Calculated properties

orthorhombic SnS (space group Pnma), Mo-on-Sn substitution, sublattice concentration 1/16 | SevenNet-l3i5 (machine-learned potential) | substitution energy: 1.2 eV
cubic CrMn2Si (space group Fm-3m), Co-on-Mn substitution, sublattice concentration 1/16 | SevenNet-0 (machine-learned potential) | substitution energy: 0.0 eV